Simulation summary

GaIn2BN4 (space group Cm), at 4 GPa | PBE | largest N–ligand distance in the first coordination shell 2.124 angstrom | (V − V<sub>0</sub>)/V<sub>0</sub> -2.817 %
GeSi2N4 (space group Pm), at 5 GPa | PBEsol | largest N–ligand distance in the first coordination shell 1.835 angstrom | (V − V<sub>0</sub>)/V<sub>0</sub> -2.137 %
HfTi<sub>3</sub>N<sub>4</sub> (space group C2/m), ε<sub>biax</sub> = +4.5% in the (001) plane | r2SCAN | largest N–ligand distance in the first coordination shell 2.249 angstrom | strain component in the direction normal to (001) -2.634 %
YInN<sub>2</sub> (space group P2<sub>1</sub>/m), ε<sub>biax</sub> = -1.5% in the (010) plane | r2SCAN | largest N–ligand distance in the first coordination shell 2.444 angstrom | strain component in the direction normal to (010) 1.149 %
ZrNbMo<sub>2</sub>N<sub>4</sub> (space group P2/m), ε<sub>biax</sub> = +1.5% in the (001) plane | PBEsol | largest N–ligand distance in the first coordination shell 2.272 angstrom | strain component in the direction normal to (001) -0.707 %
InGaAlN<sub>3</sub> (space group Cm), ε<sub>biax</sub> = +1.5% in the (001) plane | PBEsol | largest N–ligand distance in the first coordination shell 2.163 angstrom | strain component in the direction normal to (001) -1.294 %
Zn2BiNbN4 (space group Pm), -1.5% biaxial strain in the (010) plane | PBEsol | largest N–ligand distance in the first coordination shell 2.382 angstrom | strain component in the direction normal to (010) 0.978 %
Sc<sub>3</sub>In<sub>2</sub>N<sub>5</sub> (space group C2/m), uniaxially strained by -0.75% along [001] | PBE | largest N–ligand distance in the first coordination shell 2.350 angstrom | strain averaged over the two transverse directions 0.153 %